First-principles data

- indium aluminum fluoride (InAl<sub>2</sub>F<sub>9</sub>) [P321, no. 150]: DFT (r2SCAN) heat capacity per unit mass at constant volume and 298 K 0.685 J g⁻¹ K⁻¹
- Mg2Al2Te2Se3 [P-3m1], electrons: r²SCAN with spin–orbit coupling S (300 K, doping 1e+18 cm⁻³) -498 μV K⁻¹, S (300 K, doping 1e+19 cm⁻³) -304 μV K⁻¹, S (300 K, doping 1e+20 cm⁻³) -138 μV K⁻¹, S (300 K, doping 1e+21 cm⁻³) -36 μV K⁻¹
- aluminum telluride (Al<sub>2</sub>Te<sub>5</sub>) [I4/m, no. 87], at T = 600 K: r²SCAN+rVV10 median heat-carrier MFP 28 nm, median v<sub>g</sub> of heat-carrying phonons 1.7 km s⁻¹, κ-weighted median phonon relaxation time 15 ps
- RhAsTe [P2<sub>1</sub>3, no. 198], n-type carriers: r²SCAN with spin–orbit coupling (remark: The undoped crystal's own electrons and holes change the coefficient by 10 μV/K or more up to 10¹⁸ per cm³ at 600 K and up to 10²⁰ at 900 K, and the second set's often at heavier doping and lower temperature too. Those values, of which some even have their sign reversed, hang on the gap, and on giving electrons and holes the same relaxation time. r2SCAN usually makes a gap too narrow. HSE06 gives these bands a gap of 0.96 eV) S (600 K, doping 1e+18 cm⁻³) -328 μV K⁻¹, S (600 K, doping 1e+19 cm⁻³) -545 μV K⁻¹, S (600 K, doping 1e+20 cm⁻³) -355 μV K⁻¹, S (600 K, doping 1e+21 cm⁻³) -166 μV K⁻¹
- potassium lithium beryllium fluoride (KLiBeF<sub>4</sub>) [P6<sub>3</sub>, no. 173]: DFT (r2SCAN) phonon frequency ω of the mode with the highest Raman intensity 63 cm⁻¹, integrated intensity of the strongest Raman line as a percentage of the total 23, Raman efficiency (strongest line) 2.6 ×10⁻⁹ per cm per sr, Raman efficiency summed over all modes 11 ×10⁻⁹ per cm per sr, ⟨ε<sub>∞</sub>⟩ 1.79
- RbSbS<sub>2</sub> [P-1, no. 2]: r²SCAN and r²SCAN+rVV10 static dielectric constant κ 19
- Mn<sub>3</sub>Cr(PO<sub>4</sub>)<sub>4</sub> [Pm, no. 6]: r²SCAN+U (remark: has imaginary modes; without LO-TO splitting) highest-frequency Γ mode without LO–TO splitting 1200 cm⁻¹
- Zn2ScSbO6 [R3], at 600 K: DFT (r2SCAN) lattice thermal conductivity κ<sub>L</sub> in the a direction 2.5 W m-1 K-1, lattice thermal conductivity along [010] 2.5 W m-1 K-1, lattice part of the thermal conductivity along c 2.4 W m-1 K-1
- TmAgSe2 [P212121], at 300 K: DFT (r2SCAN) lattice thermal conductivity κ<sub>L</sub> in the a direction 0.89 W m-1 K-1, lattice thermal conductivity along [010] 0.79 W m-1 K-1, lattice part of the thermal conductivity along c 0.90 W m-1 K-1
- Zn2Ni3O8 [C2/m], holes: r²SCAN+U with spin–orbit coupling (remark: The undoped crystal's own electrons and holes change the coefficient by 10 μV/K or more up to 10¹⁹ per cm³ at 900 K, and the second set's often at heavier doping and lower temperature too. Those values hang on the gap, and on giving electrons and holes the same relaxation time. HSE06 gives these bands a gap of 2.32 eV) S (600 K, doping 1e+18 cm⁻³) 762 μV K⁻¹, S (600 K, doping 1e+19 cm⁻³) 566 μV K⁻¹, S (600 K, doping 1e+20 cm⁻³) 368 μV K⁻¹, S (600 K, doping 1e+21 cm⁻³) 171 μV K⁻¹
- Cd4TeSe3 [P-43m]: DFT (r2SCAN) ⟨ε<sub>static</sub>⟩ 10.2, mean energy ⟨ħω⟩ of the polar phonon modes 24 meV, mean phonon frequency 15 meV
- magnesium orthosilicate (Mg<sub>2</sub>SiO<sub>4</sub>) [Cmc2<sub>1</sub>, no. 36]: DFT (r2SCAN) ΔH<sub>f</sub> -2.9 eV atom⁻¹ [observed: Mg2SiO4 (olivine, Pnma): formation enthalpy = -3.2135 eV/atom (298.15 K)]